First-principles data

Cr1 Ga1 Ge1 Mn5 (space group Amm2, #38) / DFT-LDA (remark: doubtful: it includes the strain energy of another functional's geometry) / enthalpy of formation: 0.01 eV per atom